- amorphous HfO2 with 6.7 OH per nm², reaction [C5H7O2]* + HfCl4 → Cl* + [C5H7O2]HfCl3* at a full inhibitor layer of acetylacetone (enol) (bound by Hacac + OH* → C5H7O2* + H2O; 3.3 per nm²), 1.19 nm² cell, gas at 10 Pa: transition-state theory on ωB97M-V//r2SCAN+rVV10 (remark: not checked against measurements; from a constrained structure, not a true saddle; in the adsorbed product the ligand only bridges to the surface; one patch of a glass that a learned potential made; the top may be a constrained point on the way into the layer; with estimated vibrations) base-10 logarithm of the reverse rate coefficient in s⁻¹ at 250 °C 0.7
- β-Si3N4(0001) with 6.0 OH and 6.0 NH per nm², reaction O-H* + HfCpCl3 → O-Hf(C5H5)Cl2* + HCl (HfCpCl3 = trichloro(cyclopentadienyl)hafnium), 1.50 nm² cell, gas at 10 Pa: transition-state theory on r2SCAN+rVV10 (remark: this method missed its lab check on sticking probabilities; the slab has a lower form) base-10 logarithm of the reverse rate coefficient in s⁻¹ at 250 °C 12.2, log10 of the reactive uptake coefficient at 250 °C -4.8
- OH-terminated amorphous SiO$_2$ (4.1 OH nm⁻²), reaction O-H* + Hf(MeCp)2Me(OMe) → O-Hf(MeCp)2Me* + MeOH (Hf(MeCp)2Me(OMe) = methoxo(methyl)bis(methylcyclopentadienyl)hafnium) at a full inhibitor layer of (dimethylamino)trimethylsilane (bound by SiMe3(NMe2) + H* → SiC3H9* + C2H7N; 2.8 per nm²), 1.45 nm² cell, gas at 10 Pa: transition-state theory on HSE06-D3(BJ)//r2SCAN+rVV10 (remark: not checked against measurements; a higher saddle may lie on the way; a spectator ligand has slipped on or left its metal; one patch of a glass that a learned potential made; the slab has a lower form; with estimated vibrations) base-10 logarithm of the reverse rate coefficient in s⁻¹ at 250 °C 10.2
- pristine Cu(111), reaction RuO4 → RuO4* (between the inhibitors) at a full inhibitor layer of 1,2,4-triazole (bound by triazole → C2H2N3* + ½ H2; 5.4 per nm²), 1.48 nm² cell, gas at 10 Pa: transition-state theory on r2SCAN+rVV10 (remark: not checked against measurements; a structure isn't fully relaxed; from a constrained structure, not a true saddle; the inhibitors move aside, over an unknown barrier; the top may be a constrained point on the way into the layer; with estimated vibrations) base-10 logarithm of the reverse rate coefficient in s⁻¹ at 250 °C -7.7
- pristine W(110), reaction MoCl5 → MoCl4* + Cl* at a full inhibitor layer of acetic acid (bound by AcOH → C2H3O2* + ½ H2; 7.4 per nm²), less one molecule per cell,, 1.48 nm² cell, gas at 10 Pa: transition-state theory on r2SCAN+rVV10 (remark: not checked against measurements; a product has no bond to the surface, and might desorb; each molecule is taken to wait as the bound ion; the inhibitors move aside, over an unknown barrier; with estimated vibrations) base-10 logarithm of the reverse rate coefficient in s⁻¹ at 400 °C 5.6
- pristine Mo(110), reaction SiH3(NiPr2) → SiH2(NiPr2)* + H* (SiH3(NiPr2) = (diisopropylamino)silane) at a full inhibitor layer of butanethiol (bound by BuSH → C4H9S* + ½ H2; 5.9 per nm²), less one molecule per cell,, 1.54 nm² cell, gas at 10 Pa: transition-state theory on rev-vdW-DF2//r2SCAN+rVV10 (remark: not checked against measurements; from a constrained structure, not a true saddle; other bonds change too; the top may be a constrained point on the way into the layer; with estimated vibrations) base-10 logarithm of the reverse rate coefficient in s⁻¹ at 250 °C -0.1
- pristine Ru(0001), reaction EtI → C2H4* + I* + H* (in which further bonds part too; EtI = iodoethane), 1.01 nm² cell, gas at 10 Pa: transition-state theory on optB88-vdW//r2SCAN+rVV10 (remark: r2SCAN+rVV10 missed its lab check on sticking probabilities; a lower path may exist; a structure isn't fully relaxed; its electronic state is in doubt; other bonds change too) base-10 logarithm of the reverse rate coefficient in s⁻¹ at 250 °C -4.6
- OH-covered wurtzite CoO(0001) (5.7 bridging OH/nm²) as a model for the native oxide on Co, reaction MoCl5 → MoCl4* + Cl*, 1.40 nm² cell, gas at 10 Pa: transition-state theory on optB88-vdW//r2SCAN+rVV10 (remark: r2SCAN+rVV10 missed its lab check on sticking probabilities; a higher saddle may lie on the way; a lower path may exist; its electronic state is in doubt; other bonds change too; this method nearly closes the oxide's gap) base-10 logarithm of the reverse rate coefficient in s⁻¹ at 250 °C 11.1